Simulation summary

ferrous sulfide in P4/nmm, no. 129, neutral S vacancy (V_S), 32-site supercell, μ_Fe at the Fe-rich limit
functional: PET-OMat-S (machine-learned potential)
remark: doubtful: it includes the strain energy of another functional's geometry
E_form: 2.96 eV

TaNbAl6 in Cmmm, no. 65, neutral Nb vacancy (V_Nb), biaxially strained by -0.75% in the (010) plane (tetragonal {001}), cell of 32 atoms, relative to the elemental phases
functional: r2SCAN+SOC
remark: doubtful: it includes the strain energy of another functional's geometry
E_form: 2.76 eV

In3GaTeSe3 in P3m1, no. 156, neutral Se vacancy (V_Se) (site 1 of 3), 32-atom supercell, elemental reference states
functional: LDA
remark: doubtful: it includes the strain energy of another functional's geometry
E_form: 2.59 eV

In2Al2As3Sb in R3m, no. 160, neutral In antisite on the Sb site (In_Sb), 32-atom supercell, elemental reference states
functional: PBEsol
E_form: 0.76 eV